Q: What does MACE-MPA-0+D3(BJ) (machine-learned potential) give for Zr3Si3N8 (space group Pm)?
A: The formation energy per atom is -1.16 eV/atom.

Task: estimate the PBE+U result for a sheet of CdCl2.
Answer: softest optical mode frequency at q = 0 (negative if unstable) 114.5 cm-1